Al2BaMgSi [Imm2, orthorhombic] was studied in HISS, where its density of states within about 0.2 eV of the Fermi energy equals 0.198 states/eV per atom.